Crystal  System  Theory  Remark  Relative energy of the parent bulk polymorph, referenced to bulk monoclinic P21/c [meV per cation]
free-standing (001) slab of polar orthorhombic (Pca21) ZrO2 with 3 cation layers  polar axis along c, 1×2 supercell, 1 O²⁻ transferred from the negative to the positive surface per 53 Å²  HSE06 on r2SCAN+rVV10 geometries  not checked against measurements  62.7
free-standing (001) slab of polar orthorhombic (Pca21) Hf0.5Zr0.5O2 with 6 cation layers  polar c axis, alternating Hf and Zr planes, 1×2 supercell, 3 OH⁻ adsorbed on the positive surface and 3 H⁺ on the negative surface per 53 Å² cell  one-shot HSE06 on r2SCAN+rVV10 orbitals and geometries  not checked against measurements  66.7
free-standing (110) slab of tetragonal (P42/nmc) HfO2 with 7 cation layers  symmetry-restricted bare slab, Miller indices for a 3.6 × 3.6 × 5.2 Å cell  r2SCAN on r2SCAN+rVV10 geometries  not checked against measurements  147.5